First-principles data

BaPt3Cu2 (P6/mmm), -1.2% uniaxial strain along [0001] | r2SCAN+SOC | cell volume per atom: 17.9 Å³/atom
Ca6Zn2N (Fm-3m) | PBEsol | cell volume per atom: 26.5 Å³/atom
Sr2CaAl7 (P-4m2) | HSE06 | cell volume per atom: 24.6 Å³/atom
Fe2MnNi4 (Imm2) | r2SCAN (remark: doubtful: it relaxed to a cell whose proportions differ from the given one's by over 8%) | cell volume per atom: 11.4 Å³/atom